Calculated properties

Within DFT-PBE, RhCoPt$_{2}$ (#123) is found to have a unit-cell parameter a of 3.843 Å and a lattice parameter c of 7.705 Å.
Experiment gives Au (native gold, Fm-3m) a density of 19.3 g/cm³. Within DFT-PBEsol, Au (Im-3m) is found to have a unit-cell parameter a of 3.240 Å, a D$_{calc}$ of 19.23 g/cc and a mean distance to the closest neighbouring atom of 2.806 Å.
Lu2Fe8Si (Amm2) was studied in DFT-PBE, where its unit-cell parameter a equals 3.916 Å, its unit-cell edge length b equals 16.06 Å and its lattice parameter c equals 5.009 Å.
Within PBE+U, GdPr$_{2}$Ni$_{9}$ (#166) is found to have a unit-cell parameter a of 5.014 Å and a lattice parameter c of 24.84 Å.
Within DFT (LDA), TiTaGe$_{2}$Si$_{2}$ (#22) (+0.8% biaxial strain in the (001) plane) is found to have a unit-cell parameter a of 4.870 Å, a unit-cell edge length b of 8.410 Å, a lattice parameter c of 8.643 Å, a D$_{calc}$ of 8.073 g/cc, a mean distance to the closest neighbouring atom of 2.565 Å and a smallest first-neighbour distance of tantalum of 2.597 Å.
Within DFT-PBE, Ag$_{3}$Cu$_{2}$In (#187) is found to have a unit-cell parameter a of 2.966 Å, a lattice parameter c of 13.41 Å, a D$_{calc}$ of 9.195 g/cc, a mean distance to the closest neighbouring atom of 2.768 Å, a smallest first-neighbour distance of indium of 2.786 Å and a maximum first-shell In–neighbour separation r$_{max}$ of 2.966 Å.
TiSiC$_{2}$ (#156) (-1% biaxial strain in the (11-20) plane) was studied in DFT-PBEsol, where its unit-cell parameter a equals 3.176 Å, its lattice parameter c equals 20.83 Å, its D$_{calc}$ equals 3.618 g/cc, its mean distance to the closest neighbouring atom equals 1.920 Å, its smallest first-neighbour distance of titanium equals 1.963 Å and its maximum first-shell Ti–neighbour separation r$_{max}$ equals 2.072 Å.
Within rev-vdW-DF2, MnVN$_{2}$Br$_{2}$ (#187) is found to have a unit-cell parameter a of 3.315 Å, a lattice parameter c of 10.85 Å, a D$_{calc}$ of 4.723 g/cc, a mean distance to the closest neighbouring atom of 2.129 Å, a smallest first-neighbour distance of bromine of 2.605 Å and a maximum first-shell Br–neighbour separation r$_{max}$ of 2.605 Å.